First-principles data

Task: estimate the r²SCAN shifted to the HSE06 gap result for orthorhombic CaFeB14 (Imma).
Answer: index of refraction for a-polarized light (589 nm) 3.96, refractive index along the b axis at 589 nm 4.56 and refractive index along the c axis at 589 nm 3.72

Task: estimate the r²SCAN+rVV10 shifted to the HSE06 gap result for orthorhombic CsP (P2_12_12_1).
Answer: index of refraction for a-polarized light (589 nm) 3.05, refractive index along the b axis at 589 nm 2.78 and refractive index along the c axis at 589 nm 2.75